Relaxed structures from a DFT study of interstitial H near the interface of orthorhombic HfO2(100) on amorphous Al2O3

They can include metastable forms and reference structures, such as a clean host or a free molecule. Learned potentials proposed many of the starting structures, and made any amorphous part.

A periodic cell (Al108HHf100O362, net moment 1 μB), relaxed in HSE06:
571
Lattice="11.312 11.2991 0 -11.2096 11.2991 0 0 0 24.4026" pbc="T T T"
O -4.12 15.25 0.039
O 7.141 15.251 0.041
O -7.652 8.151 0.111
O 3.608 8.151 0.108
O -3.778 8.676 0.116
O 7.483 8.675 0.114
O -6.772 10.738 0.092
O 4.489 10.738 0.089
O -5.029 12.89 0.091
O 6.233 12.891 0.091
O 1.381 3.4 0.16
O -2.671 6.098 0.163
O 1.431 14.7 0.157
O -6.531 15.775 0.234
O 4.73 15.776 0.236
O -2.62 17.396 0.159
O 10.046 10.049 0.371
O -1.215 10.051 0.371
O -0.171 6.462 0.528
O -9.447 10.958 0.527
O 1.816 10.959 0.524
O -2.254 13.483 0.496
O 9.008 13.484 0.498
O -0.12 17.76 0.527
Hf -4.862 11.063 0.936
Hf 6.399 11.063 0.935
Hf -2.431 4.24 1.136
Hf 4.133 6.369 1.051
Hf -9.309 12.958 1.119
Hf 1.952 12.959 1.117
Hf -2.38 15.538 1.134
Hf 4.185 17.668 1.053
Hf -0.202 8.331 1.213
Hf -0.15 19.628 1.211
Hf 1.067 5.066 1.413
Hf 1.12 16.364 1.412
Hf -3.736 7.196 1.5
Hf -8.016 9.697 1.458
Hf 3.245 9.697 1.455
Hf -1.368 11.922 1.545
Hf 9.893 11.922 1.546
Hf -5.689 14.329 1.458
Hf 5.572 14.328 1.458
Hf -3.684 18.494 1.496
O -7.446 13.104 1.818
O 3.816 13.105 1.815
O -3.116 10.906 1.967
O 8.146 10.905 1.965
O -0.661 4.035 2.079
O 1.539 8.559 2.069
O -0.609 15.333 2.075
O 1.591 19.857 2.069
O -5.355 6.16 2.228
O 5.905 6.161 2.224
O -1.833 7.906 2.407
O -1.78 19.204 2.405
O 0.433 1.15 2.484
O 2.802 5.631 2.515
O -6.173 10.18 2.455
O 5.089 10.18 2.451
O 0.484 12.449 2.481
O -3.914 14.706 2.548
O 2.854 16.929 2.516
O 7.347 14.706 2.552
O -7.403 7.968 2.717
O 3.858 7.968 2.714
O -5.163 12.507 2.681
O 6.099 12.507 2.681
O 1.63 3.388 2.765
O -2.92 5.65 2.78
O -0.71 10.234 2.835
O 1.683 14.687 2.762
O -2.869 16.948 2.776
O -0.659 21.535 2.838
O 0.402 6.359 3.122
O -4.167 8.512 3.113
O 7.094 8.512 3.109
O -8.601 10.883 3.133
O 2.66 10.883 3.13
O 0.454 17.658 3.12
O -1.832 13.057 3.217
O 9.428 13.057 3.219
O -6.328 15.228 3.224
O 4.934 15.227 3.226
Hf -2.477 9.622 3.684
Hf 8.783 9.622 3.682
Hf -6.871 11.933 3.705
Hf 4.39 11.932 3.703
Hf -0.148 2.883 3.762
Hf -4.681 5.107 3.845
Hf 2.119 7.398 3.769
Hf -0.096 14.182 3.759
Hf -4.63 16.407 3.842
Hf 2.17 18.697 3.77
Hf 3.066 4.069 4.105
Hf -1.407 6.338 4.068
Hf -5.943 8.614 4.08
Hf 5.319 8.613 4.076
Hf -10.446 10.852 4.095
Hf 0.815 10.851 4.091
Hf -3.675 13.129 4.066
Hf 7.586 13.13 4.068
Hf 3.118 15.367 4.104
Hf -1.356 17.637 4.065
O 0.954 8.815 4.649
O -3.559 11.062 4.626
O 7.704 11.064 4.624
O -8.037 13.306 4.625
O 3.223 13.306 4.622
O 1.006 20.115 4.649
O -1.292 4.309 4.667
O -5.823 6.576 4.7
O 5.437 6.576 4.697
O -1.24 15.609 4.662
O 0.158 1.29 5.115
O 2.413 5.815 5.117
O -2.073 8.081 5.072
O -6.579 10.361 5.103
O 4.683 10.36 5.095
O 0.209 12.588 5.111
O 2.465 17.113 5.117
O -2.02 19.38 5.07
O -4.295 14.83 5.171
O 6.966 14.831 5.178
O -5.427 12.593 5.343
O 5.835 12.594 5.343
O 1.308 3.539 5.383
O -3.195 5.808 5.359
O -7.711 8.09 5.357
O 3.549 8.09 5.353
O -0.926 10.333 5.403
O 10.337 10.334 5.407
O 1.359 14.837 5.379
O -3.144 17.108 5.355
O -0.188 6.548 5.817
O -4.672 8.824 5.808
O 6.593 8.824 5.801
O -9.181 11.05 5.836
O 2.081 11.05 5.831
O -2.411 13.323 5.823
O 8.848 13.323 5.828
O -6.891 15.581 5.843
O 4.37 15.579 5.844
O -0.135 17.848 5.814
Hf -2.55 4.069 6.394
Hf 4.211 6.338 6.385
Hf -0.297 8.598 6.375
Hf -4.776 10.858 6.367
Hf 6.487 10.858 6.363
Hf -9.266 13.083 6.383
Hf 1.995 13.081 6.379
Hf -2.5 15.368 6.388
Hf 4.262 17.637 6.387
Hf -0.245 19.897 6.376
Hf 0.962 5.121 6.715
Hf -3.528 7.388 6.702
Hf -8.011 9.655 6.728
Hf 3.249 9.654 6.722
Hf -1.271 11.909 6.706
Hf 9.991 11.91 6.711
Hf -5.737 14.157 6.731
Hf 5.526 14.157 6.733
Hf 1.012 16.421 6.711
Hf -3.473 18.689 6.698
O -0.727 3.961 7.296
O -5.209 6.226 7.254
O 6.053 6.234 7.251
O 1.527 8.542 7.287
O -2.979 10.771 7.3
O 8.284 10.77 7.299
O -7.444 12.997 7.291
O 3.818 12.996 7.286
O -0.676 15.262 7.291
O 1.579 19.841 7.288
O 0.465 1.114 7.718
O 2.734 5.645 7.699
O -1.76 7.922 7.744
O 0.515 12.411 7.712
O -3.966 14.701 7.746
O 2.785 16.941 7.698
O -1.707 19.223 7.742
O -6.217 10.166 7.777
O 5.042 10.166 7.759
O 7.298 14.7 7.762
O 1.612 3.373 8.026
O -2.842 5.645 7.964
O -7.369 7.916 7.971
O 3.892 7.915 7.967
O -0.649 10.155 7.995
O -5.084 12.439 8.005
O 6.181 12.437 8.002
O 1.662 14.67 8.021
O -2.788 16.943 7.959
O -0.592 21.456 8
O 0.393 6.253 8.45
O 7.165 8.476 8.446
O 0.446 17.556 8.445
O -4.101 8.473 8.451
O -8.563 10.753 8.493
O 2.696 10.75 8.488
O -1.833 13.048 8.472
O 9.428 13.045 8.479
O -6.313 15.255 8.481
O 4.947 15.254 8.482
Hf -0.19 2.845 9.02
Hf -4.658 5.129 8.992
Hf 2.122 7.353 8.982
Hf -2.434 9.669 9.048
Hf 8.828 9.67 9.049
Hf -6.833 11.871 9.021
Hf 4.43 11.862 9.01
Hf -0.142 14.145 9.014
Hf -4.603 16.427 8.987
Hf 2.172 18.652 8.98
Hf -1.411 6.359 9.335
Hf -10.429 10.766 9.284
Hf 0.829 10.759 9.277
Hf 3.141 15.289 9.345
Hf -1.36 17.658 9.332
Hf 3.095 3.994 9.351
Hf -5.889 8.539 9.384
Hf 5.375 8.525 9.373
Hf -3.634 13.132 9.402
Hf 7.627 13.132 9.408
O -5.91 6.499 9.816
O 5.349 6.491 9.816
O 0.926 8.749 9.897
O 3.239 13.242 9.911
O -8.022 13.251 9.918
O 0.991 20.059 9.906
O -1.237 4.33 9.98
O -3.571 11.108 9.956
O 7.694 11.111 9.961
O -1.178 15.632 9.978
O 2.438 5.72 10.225
O 2.488 17.017 10.222
O 0.195 1.193 10.28
O 0.244 12.493 10.272
O -4.225 14.872 10.334
O -1.999 8.087 10.394
O 4.745 10.277 10.443
O 7.006 14.867 10.364
O -1.941 19.386 10.39
O -3.233 5.85 10.516
O -6.534 10.302 10.483
O -3.178 17.153 10.513
O -7.748 8.034 10.63
O 3.512 8.038 10.629
O -0.989 10.385 10.596
O 10.274 10.385 10.598
O 1.302 3.465 10.691
O -5.492 12.632 10.68
O 5.769 12.625 10.671
O 1.359 14.758 10.687
O 6.743 8.848 10.997
O -4.528 8.851 11
O -2.363 13.317 11.148
O -0.198 6.582 11.176
O -9.165 10.884 11.175
O 2.052 10.863 11.162
O 8.894 13.321 11.153
O -6.877 15.528 11.212
O 4.385 15.535 11.202
O -0.14 17.883 11.169
Hf 1.916 12.848 11.476
Hf -9.34 12.859 11.492
Hf -2.66 4.143 11.628
Hf 4.083 6.268 11.602
Hf -0.243 8.711 11.622
Hf -2.615 15.437 11.623
Hf 4.134 17.564 11.601
Hf -0.194 20.008 11.621
Hf -4.77 10.815 11.674
Hf 6.481 10.807 11.67
Hf 0.8 5.031 11.881
Hf -3.419 7.384 11.938
Hf 0.852 16.328 11.872
Hf -3.366 18.679 11.938
Hf -7.884 9.512 12.088
Hf 3.39 9.53 12.089
Hf -1.239 11.907 12.143
Hf 10.019 11.904 12.146
Hf -5.893 14.03 12.186
Hf 5.408 14.056 12.15
O -5.378 6.785 12.33
O 5.883 6.79 12.327
H 4.043 11.566 12.425
O -0.856 4.088 12.637
O -0.801 15.388 12.629
O 2.36 5.899 12.711
O -2.868 10.636 12.668
O 8.387 10.63 12.67
O -7.811 13.26 12.725
O 3.453 13.314 12.704
O 2.409 17.2 12.708
O 1.488 8.505 12.767
O 1.544 19.801 12.761
O 0.398 1.623 12.9
O 0.457 12.926 12.895
O -4.12 14.676 12.936
O 7.154 14.686 12.948
O -2.954 5.685 13.072
O -1.616 8.058 13.095
O -0.207 10.308 13.086
O -2.904 16.975 13.067
O -1.562 19.353 13.092
O -0.152 21.605 13.081
O 5.231 9.735 13.183
O -6.069 9.777 13.157
O -5.118 12.221 13.174
O 6.145 12.231 13.17
O -7.457 7.687 13.393
O 3.802 7.689 13.393
O -3.896 8.221 13.808
O 7.377 8.192 13.827
O -1.861 1.935 13.893
Al -0.329 2.95 13.925
O 1.365 3.856 13.874
Al -5.651 7.764 13.868
Al 5.61 7.767 13.868
O -8.407 10.409 13.872
O 2.858 10.386 13.897
O -1.809 13.241 13.886
Al -0.276 14.255 13.919
O 1.416 15.162 13.88
Al 2.105 7.137 14.017
Al -2.611 9.477 14.043
Al 8.643 9.47 14.047
Al 2.154 18.436 14.017
O -6.803 15.065 14.111
O 4.467 15.088 14.106
Al 2.881 2.876 14.155
Al 1.181 9.871 14.168
Al 2.942 14.203 14.155
Al 1.237 21.181 14.165
Al -3.312 14.013 14.333
Al 7.951 14.007 14.342
O 0.316 6.339 14.427
O 0.369 17.644 14.43
Al -3.595 5.715 14.715
Al -1.116 7.328 14.703
Al -3.548 17.022 14.709
Al -1.067 18.627 14.703
O 5.911 6.049 14.774
O -5.341 6.063 14.783
Al -4.836 11.632 14.799
Al 6.421 11.626 14.795
Al -7.065 9.919 14.977
Al 4.2 9.894 14.998
Al 4.463 5.137 15.176
O -3.503 10.518 15.23
O 7.75 10.511 15.23
Al 4.519 16.45 15.178
O 2.752 5.789 15.331
O 1.574 8.388 15.27
O 2.804 17.095 15.331
O 1.629 19.696 15.262
O -3.189 4.119 15.398
Al 0.972 4.939 15.374
O -1.258 9.021 15.368
O -3.142 15.423 15.39
Al 1.019 16.244 15.375
O -1.211 20.318 15.366
O -6.019 8.493 15.461
O 5.239 8.471 15.476
O -4.243 13.109 15.467
O 7.013 13.104 15.469
O -8.886 13.403 15.53
O 2.398 13.389 15.511
O -0.487 3.841 15.565
O -10.496 10.944 15.605
O 0.771 10.941 15.606
O -0.437 15.145 15.561
O -2.364 6.575 15.707
O -2.308 17.866 15.709
O -6.213 11.288 15.774
O 5.048 11.276 15.775
O -8.041 9.918 16.497
O 3.222 9.908 16.513
Al -9.561 12.199 16.489
Al 1.712 12.199 16.479
Al -1.915 3.967 16.64
Al -0.287 9.929 16.56
Al -1.868 15.276 16.63
Al -0.24 21.227 16.557
O 4.427 4.86 16.93
Al 2.201 8.607 16.927
Al -3.083 10.268 16.925
Al 8.173 10.263 16.925
O 4.479 16.167 16.93
Al 2.254 19.914 16.919
Al -5.169 8.114 16.966
Al 6.093 8.107 16.977
O 1.157 5.218 17.197
Al -3.911 13.284 17.159
Al 7.346 13.282 17.161
O 1.209 16.518 17.197
O -2.218 2.313 17.263
O -3.435 8.596 17.293
O 7.827 8.59 17.294
O -2.164 13.619 17.251
O -4.635 6.435 17.41
O -1.485 10.861 17.42
O 9.771 10.853 17.42
O -4.583 17.727 17.409
Al 2.911 5.641 17.451
Al -6.931 10.969 17.462
Al 4.333 10.967 17.467
Al 2.962 16.946 17.45
Al -2.733 6.857 17.634
Al -2.68 18.154 17.634
O 0.462 1.377 17.734
O 3.088 7.359 17.746
O -3.942 11.596 17.73
O 7.313 11.593 17.728
O 0.525 12.686 17.721
O 3.137 18.664 17.743
O 0.717 9.146 17.789
O -8.422 11.955 17.833
O 2.844 11.958 17.829
O 0.769 20.445 17.785
O -5.935 9.388 17.892
O 5.333 9.389 17.899
O -4.79 14.502 17.896
O 6.469 14.506 17.894
Al -5.296 16.137 17.892
Al 5.966 16.142 17.893
O -2.295 5.063 17.968
O -2.244 16.36 17.967
O -0.976 7.143 18.233
Al -1.137 12.497 18.182
Al 10.113 12.483 18.203
O -0.924 18.44 18.233
Al 0.209 5.841 18.568
Al 0.261 17.139 18.569
O -6.177 11.576 18.995
O 5.085 11.581 18.997
Al -9.572 12.396 19.148
Al 1.691 12.396 19.142
O 3.094 5.337 19.274
Al 0.041 8.321 19.283
O 3.144 16.638 19.273
Al 0.092 19.62 19.28
Al -4.34 11.405 19.445
Al 6.92 11.409 19.443
O 1.208 6.987 19.464
O 1.259 18.286 19.464
Al -6.284 9.214 19.58
Al 4.98 9.213 19.585
O 1.661 2.849 19.721
O -3.312 6.791 19.709
Al 3.046 7.229 19.732
O -1.067 13.406 19.746
O 1.712 14.147 19.719
O -5.385 16.233 19.655
O 5.875 16.235 19.656
O -3.26 18.088 19.708
Al 3.096 18.531 19.731
O -1.115 2.116 19.755
O -0.455 4.737 19.765
O -6.294 7.473 19.845
O 4.97 7.472 19.845
O -8.059 9.185 19.813
O 3.204 9.184 19.815
O -0.404 16.03 19.763
Al -2.261 5.136 19.942
O 0.526 11.154 19.947
Al -2.21 16.431 19.94
O -10.734 11.154 19.954
O -2.485 11.473 20.012
O 8.789 11.481 19.992
O -1.474 8.878 20.124
O -1.423 20.177 20.122
Al 3.035 3.88 20.221
Al 3.085 15.18 20.22
O -3.182 3.699 20.302
Al 6.277 6.449 20.326
Al -4.986 6.452 20.327
O -4.862 9.978 20.339
O 6.403 9.983 20.341
O -4.446 12.924 20.35
O -6.785 14.13 20.303
O 4.476 14.132 20.304
O -3.129 14.993 20.3
Al 0.075 3.201 20.393
Al -6.782 12.381 20.427
Al 4.476 12.382 20.428
O 6.821 12.926 20.351
Al 0.124 14.494 20.389
Al -4.97 14.674 20.446
Al 6.291 14.676 20.448
O -8.466 11.863 20.496
O 2.794 11.862 20.493
Al -1.051 10.562 20.643
Al 10.211 10.56 20.644
Al -2.656 13.269 20.619
Al 8.608 13.276 20.62
Al -9.215 10.219 20.727
Al 2.046 10.218 20.725
O 0.817 8.921 20.957
O 0.867 20.22 20.956
Al -2.395 7.679 21.129
Al -2.343 18.976 21.128
O -1.983 5.981 21.559
O -1.931 17.278 21.557
O 3.021 7.159 21.785
O 3.072 18.459 21.786
O 2.505 4.288 21.916
O 2.555 15.587 21.915
O -3.549 8.697 22.031
O 7.712 8.695 22.029
O -6.227 11.608 21.95
O 5.032 11.61 21.95
O 0.208 2.757 22.101
O -4.876 6.248 22.064
Al -4.957 10.266 22.088
Al 6.301 10.269 22.09
O 0.257 14.052 22.097
O -4.823 17.545 22.062
O -5.026 14.817 22.262
O 6.236 14.817 22.264
O 0.464 6.338 22.434
Al 0.273 8.093 22.392
O -8.497 10.077 22.404
O 2.763 10.077 22.403
O -1 10.548 22.394
O 10.256 10.548 22.394
O -2.516 13.363 22.389
O 8.746 13.364 22.39
O 0.516 17.634 22.433
Al 0.326 19.389 22.391
O -5.989 8.873 22.539
O 5.271 8.873 22.535
Al 2.123 5.891 22.632
Al 2.176 17.189 22.632
Al -7.687 8.532 22.788
Al 3.573 8.532 22.785
Al 1.78 2.98 22.896
O -1.434 7.974 22.889
Al 1.829 14.279 22.893
O -1.382 19.271 22.887
Al -4.702 7.764 23.1
Al 6.559 7.764 23.097
Al -7.577 11.449 23.096
Al 3.681 11.449 23.097
Al -1.242 5.995 23.284
Al -1.191 17.292 23.281
Al -1.119 2.473 23.405
Al -2.449 9.562 23.388
Al 8.812 9.56 23.387
O -3.861 10.846 23.381
O 7.4 10.846 23.38
O -8.487 12.908 23.394
O 2.772 12.908 23.391
Al -3.971 13.79 23.357
Al -1.069 13.771 23.404
Al 7.291 13.791 23.359
Al -5.186 16.272 23.387
Al 6.075 16.272 23.389
O -1.259 4.222 23.772
O 0.817 8.913 23.818
Al 0.262 10.655 23.791
O -1.208 15.52 23.77
O 0.868 20.211 23.817
Al 0.312 21.953 23.792
O -0.147 1.108 24.214
O -0.096 12.408 24.214
O -5.368 6.668 24.319
O 5.892 6.668 24.316
O 2.423 5.821 24.356
O 2.476 17.121 24.356
